Simulation summary

According to HSE06, Ag2HPS4 (#1) has a calculated electronic band gap of 2.9 eV.
At the r²SCAN level, ZrTi2ZnIn2 (I4/mmm) shows an electronic DOS in a window of about ±0.4 eV centered on the Fermi energy of 0.805 states/eV per atom.
According to r²SCAN, K3O4F (#139) (remark: without LO-TO splitting) has a highest optical phonon frequency at Γ of 1223 cm-1.
At the r²SCAN level, LaAuSn (#186) ((0001) biaxial strain, ε = +1%) shows a lowest zone-centre optic mode frequency (negative when imaginary) of 50.01 cm-1.